Formula & Space group & System & Theory & Remark & Result & measured \\
\hline
Mg2Ge3O8 & - & (100) film, about 10 Å thick (on the ordered crystal's own axes), with Zn for the outermost Mg & HSE06@PBE & - & E$_{vac}$ − E$_{CBM}$ 3.26 eV & - \\
cubic PdCs$_2$F$_6$ & Fm-3m & - & DFT (LDA) & - & average ε$_∞$ 2.399; static refractive index n(0) averaged over directions 1.549; optical anisotropy Δn (n$_e$ − n$_o$) 0.000 & - \\
orthorhombic chromium monoboride & - & (001)-oriented surface, 5.8 Å film & DFT (r2SCAN) & doubtful & E$_{vac}$ − E$_F$ 4.90 eV & CrB (Cmcm): work function = 3.03 eV (298 K) \\
C54 titanium digermanide & - & (010)-oriented surface, 4.3 Å film & DFT-PBEsol & - & average distance from each atom to its closest neighbor 2.601 Å; vertical distance between the film's topmost and bottommost nuclei 3.400 Å; shortest interatomic distance 2.578 Å & - \\
rhombohedral AlVO$_3$ & R-3 & - & AM05 & - & net spin moment 0.40 Bohr magnetons per atom & - \\
antifluorite sodium selenide & - & - & GLLB-SC & - & calculated band gap 4.76 eV & - \\
trigonal NbHfCN & P3m1 & - & DFT-PBEsol & - & cell length a 3.100 Å; lattice parameter c 5.381 Å; density ρ 11.03 g/cm³; average distance from each atom to its closest neighbor 2.220 Å; shortest interatomic distance 2.196 Å & - \\
alpha-cristobalite SiO2 & P41212 & (001) surface, 10.7 Å film & DFT-PBE & - & ionisation energy 8.10 eV & SiO2 (amorphous): ionisation energy = 9.4 eV \\
trigonal germanium diselenide (GeSe$_2$) & P-3m1 & 2D sheet, 4 layers & r2SCAN+D3(BJ) & - & cleavage energy 0.33 J/m^2 & - \\
rhombohedral magnesium germanium nitride (MgGeN$_2$) & R3m & (11-20)-oriented surface, 8.0 Å film & DFT-PBEsol & - & E$_{vac}$ − E$_{CBM}$ 4.26 eV & - \\
trigonal Cu$_2$Pt & P-3m1 & (11-20)-oriented surface, 5.4 Å film & DFT-PBE & - & electronic DOS in a window of about ±0.2 eV centered on the Fermi energy 0.416 states/eV per atom & - \\
rhombohedral Sn$_2$CdMgO$_6$ & R3 & In-for-Sn substitution ($\mathrm{In_{Sn}}$) (site 2 of 2), 12.5% In & DFT-PBEsol & doubtful & net spin magnetisation per cell 1 μ_B; largest local magnetic moment (spin contribution) 0.077 μ_B & - \\
SnPt2Se6 & P-3m1 & S substituting for Se (site 2 of 3), 1 in 24 & PBE+D3(BJ) & - & electronic DOS in a window of about ±0.4 eV centered on the Fermi energy 0.208 states/eV per atom & - \\
orthorhombic In$_3$P$_2$As & Imm2 & (010)-oriented surface, 6.3 Å film & HSE06@PBE & - & calculated lowest direct band-gap energy E$_{dir}$ 1.499 eV & - \\
NiCuIn & P3m1 & (11-20) surface, 4.3 Å film & DFT (LDA) & - & electronic DOS in a window of about ±0.2 eV centered on the Fermi energy 0.801 states/eV per atom & - \\
monoclinic Bi$_3$SbSe$_3$Te$_3$ & Cm & - & PBE+D3(BJ) & doubtful: the gap is so narrow that the bands may be crossed or inverted & calculated band gap 0.09 eV & - \\